* Pca2_1 ZrO2 (001) slab in vacuum (6 cation layers), polar axis c, with 4 H2O taken up on each face per 27 Å² cell, faces named by its polarization as cut: r²SCAN on r²SCAN+rVV10 geometries (remark: not checked against measurements; the film left that phase as it relaxed, and what it became depends on the search) surface excess energy per unit area relative to the parent crystal and gaseous H2O at 0 K, averaged over both sides -0.984 J/m², E_form from bulk monoclinic P21/c and free molecular H2O at 0 K -223.2 meV per cation